Calculated properties

Q: What does r²SCAN give for Ni3Si (space group Pm-3m) (L12 structure, in tension along [100], other stresses relaxed) (remark: run without spin, though a magnetic state lies lower at the highest stress; past the first instability in r2SCAN)?
A: The minimum eigenvalue of the acoustic tensor at 5% tensile strain is 63.7 GPa, the minimum eigenvalue of the acoustic tensor at 7.5% tensile strain is 49.4 GPa, the minimum eigenvalue of the acoustic tensor at 10% tensile strain is 32.3 GPa, the minimum eigenvalue of the acoustic tensor at 15% tensile strain is -2.8 GPa and the minimum eigenvalue of the acoustic tensor at 25% tensile strain is -30.3 GPa.

Q: What does r²SCAN give for ZnS (space group F-43m) (in tension along [100], other stresses relaxed) (remark: past the first instability in r2SCAN)?
A: The minimum eigenvalue of the acoustic tensor at 32.5% tensile strain is 0.5 GPa, the minimum eigenvalue of the acoustic tensor at 35% tensile strain is -4.7 GPa, the minimum eigenvalue of the acoustic tensor at 37.5% tensile strain is -11.0 GPa, the minimum eigenvalue of the acoustic tensor at 40% tensile strain is -17.6 GPa and the minimum eigenvalue of the acoustic tensor at 45% tensile strain is -31.5 GPa.